DFT results

DFT (PBEsol) predicts that Tl4Os7Pr23 [P63mc, No. 186] has a bulk elastic modulus of 61 GPa. DFT (r2SCAN) gives kyawthuite (BiSbO4) [C2/c, No. 15] a magnetic moment of 0.00 μB per atom. r²SCAN with the gap of HSE06, with independent particles predicts that Ca5MgZn8O2N8 [P63mc] (gap: HSE06, wavelength: 193, period: 100, width: 30, height: 170) has an index of refraction of the film at 193 nm of 2.21 and an Im(ñ) of the film at 193 nm of 1.18. r²SCAN, of the electrons alone, at long wavelengths predicts that Hf7SiO16 [F-43m] has a birefringence of 0.000 and a refraction index of 2.140.